DFT results

| formula | symmetry | system | functional | remark | result |
|---|---|---|---|---|---|
| Ba2SrInN | P4/mmm | - | HSE06 | - | density of states N(E) averaged over approximately E_F ± 0.2 eV 0.899 states/eV per atom |
| LuO₂ | P-1 | constrained to the YO₂ lattice | MS-B86bl | - | density of states N(E) averaged over approximately E_F ± 0.2 eV 0.451 states/eV per atom |
| BaSbAs | P21/m | - | mBEEF | doubtful | density of states N(E) averaged over approximately E_F ± 0.2 eV 0.289 states/eV per atom |
| HfRuRhGa | F-43m | +1.5% equibiaxial strain in (001) | SCAN | - | density of states N(E) averaged over approximately E_F ± 0.2 eV 0.089 states/eV per atom; total energy per atom referenced to zero strain 8.754 meV/atom; mean biaxial stress (tension positive) 6.133 GPa |
| MgYPdRh | F-43m | - | WC | doubtful: the average over energy may be far from the value at the Fermi level itself, and can even change the other way | density of states N(E) averaged over approximately E_F ± 0.2 eV 0.480 states/eV per atom |
| CrB-type YGe | - | - | mBEEF | - | density of states N(E) averaged over approximately E_F ± 0.2 eV 0.482 states/eV per atom; Fermi-surface average of v_F 4.760 10⁵ m/s |
| SrRh₂B₂ | Fddd | - | OFR2 | - | density of states N(E) averaged over approximately E_F ± 0.2 eV 0.208 states/eV per atom |
| Hf2ZrSeTe5 | P3m1 | at 2 GPa | optB88-vdW | - | density of states N(E) averaged over approximately E_F ± 0.2 eV 0.233 states/eV per atom |
| BaAuZnGa₂ | I-4m2 | - | HSE06 | - | density of states N(E) averaged over approximately E_F ± 0.2 eV 0.480 states/eV per atom; shear modulus (VRH average) 23.54 GPa; VRH Young's modulus 61.77 GPa; elastic modulus C11 102.8 GPa; elastic modulus C12 17.53 GPa; elastic modulus C13 45.97 GPa |
| Cr3MnSn2 | P4mm | - | vdW-DF2 | - | density of states N(E) averaged over approximately E_F ± 0.2 eV 1.229 states/eV per atom; shear modulus (VRH average) 55.05 GPa; VRH Young's modulus 146.0 GPa; elastic modulus C11 219.4 GPa; elastic modulus C12 89.65 GPa; elastic modulus C13 114.2 GPa |
| ZrTa₃Al₂ | Fmm2 | - | r²SCAN+SOC | - | density of states N(E) averaged over approximately E_F ± 0.2 eV 0.474 states/eV per atom |
| Al₅P₄Sb | R3m | - | LDA | - | density of states N(E) averaged over approximately E_F ± 0.2 eV 0.047 states/eV per atom |
| VTi₂SiC₄ | P3m1 | -1.5% [11-20] uniaxial strain, lateral dimensions fixed | PBEsol | - | density of states N(E) averaged over approximately E_F ± 0.2 eV 0.349 states/eV per atom; total energy per atom referenced to zero strain 2.601 meV/atom; uniaxial normal stress (compression negative) -4.790 GPa |
| LaZn2Al2 | I4/mmm | - | PBEsol | - | density of states N(E) averaged over approximately E_F ± 0.2 eV 0.301 states/eV per atom; Drude plasma energy ħω_p averaged over directions 4.620 eV; ħω_p,ab 5.037 eV; c-axis unscreened plasma energy 3.645 eV; ⟨ρλ⟩ (orientational average) 17.10 10⁻¹⁶ Ω m²; in-plane ρ_0 × λ (⊥ c) 15.24 10⁻¹⁶ Ω m² |
| Ta₂Nb₂Ru | I4/mmm | - | LDA | - | density of states N(E) averaged over approximately E_F ± 0.2 eV 0.625 states/eV per atom |
| Zr₅W | C2/m | - | PBEsol | - | density of states N(E) averaged over approximately E_F ± 0.2 eV 1.306 states/eV per atom; shear modulus (VRH average) 40.56 GPa; VRH Young's modulus 107.8 GPa; Poisson's ratio (Voigt–Reuss–Hill average) 0.328; longitudinal sound speed in the polycrystalline material 4.328 km/s; polycrystalline transverse sound velocity 2.188 km/s |
| MgZnAl | F-43m | - | HSE06 | - | density of states N(E) averaged over approximately E_F ± 0.2 eV 0.304 states/eV per atom; Fermi-surface average of v_F 11.49 10⁵ m/s; shear modulus (VRH average) 32.47 GPa; VRH Young's modulus 81.53 GPa; elastic modulus C11 92.43 GPa; elastic modulus C12 37.11 GPa |
| NbV2C | Cmcm | - | LDA | - | density of states N(E) averaged over approximately E_F ± 0.2 eV 0.526 states/eV per atom |
| CaMg₂Ag₂ | I4/mmm | -1% equibiaxial strain in (100) | PBEsol | - | density of states N(E) averaged over approximately E_F ± 0.2 eV 0.495 states/eV per atom |
| MgZrPtAg | F-43m | - | r2SCAN | - | density of states N(E) averaged over approximately E_F ± 0.2 eV 0.646 states/eV per atom; Fermi-surface average of v_F 4.496 10⁵ m/s; Drude plasma energy ħω_p averaged over directions 4.547 eV; ⟨ρλ⟩ (orientational average) 11.71 10⁻¹⁶ Ω m² |
| PdAuNiSn₂ | P3m1 | - | optB88-vdW | - | density of states N(E) averaged over approximately E_F ± 0.2 eV 0.422 states/eV per atom |
| Pb2SiGe2 | Cm | on the lattice of Sn2SiGe2 | BLYP | - | density of states N(E) averaged over approximately E_F ± 0.2 eV 0.135 states/eV per atom |
| L11 PtCu | - | - | PBEsol | - | density of states N(E) averaged over approximately E_F ± 0.2 eV 0.429 states/eV per atom; Fermi-surface average of v_F 7.348 10⁵ m/s; Drude plasma energy ħω_p averaged over directions 7.037 eV; ħω_p,ab 7.876 eV; c-axis unscreened plasma energy 4.948 eV; ⟨ρλ⟩ (orientational average) 8.205 10⁻¹⁶ Ω m² |
| TiTaGaAl | Pmmm | - | r2SCAN | - | density of states N(E) averaged over approximately E_F ± 0.2 eV 0.495 states/eV per atom; Fermi-surface average of v_F 5.517 10⁵ m/s |